First-principles data

Formula, Case, Method, Remark, Result
"a 2-atom Bi cluster on 4H-SiC(0001), with one H on each top Si atom", "lowest form found, unreacted with the surface", r2SCAN+rVV10, this method missed its lab check; rests on an intact structure that is metastable against reacting with the surface, "average adatom–adatom binding energy per atom of the cluster, isolated-adatom reference (positive = attractive) 1.09 eV; dissociation energy for loss of one atom as an isolated adatom 2.17 eV"
"a 4-atom Mg cluster on Si(111), with one CH3 on each top Si atom", "lowest form found, unreacted with the surface", PBEsol, the same calculation in r2SCAN+rVV10 missed its lab check, "average adatom–adatom binding energy per atom of the cluster, isolated-adatom reference (positive = attractive) 0.43 eV; dissociation energy for loss of one atom as an isolated adatom 1.00 eV; formation energy per metal atom (reference: bulk metal) 1.23 eV; binding energy per atom relative to free atoms (positive = bound) 0.49 eV; E_frag (2 + 2 atoms, fragments adsorbed) 1.37 eV"